Calculated properties

| Formula | Space group | Functional | D(E) averaged from about 0.2 eV below to about 0.2 eV above E_F [states/eV per atom] | Mean Fermi velocity ⟨v_F⟩ [10⁵ m/s] | Degree of spin polarisation around E_F [%] | Voigt–Reuss–Hill shear modulus [GPa] | Young's modulus (Voigt–Reuss–Hill average) [GPa] | C11 [GPa] |
|---|---|---|---|---|---|---|---|---|
| ZrRuCoGe | F-43m | GGA-PBEsol | 0.453 | 2.896 | 75.59 | 55.40 | 152.5 | 258.0 |